DFT results

Formula & Case & Functional & Remark & Transition level above valence band of monoclinic HfO2 (+2/+1) [eV] \\
\hline
O vacancy beside 2 Al dopants that replace 2 Hf near the m-HfO2(001)/amorphous SiO2 interface & 0.2 Å into the monoclinic HfO2 from interface 1 & HISS & one site in one model; involves a charge at which the stack's own anions bond to each other; its depth differs with its charge; the same calculation in HSE06 missed its lab check & 1.29 \\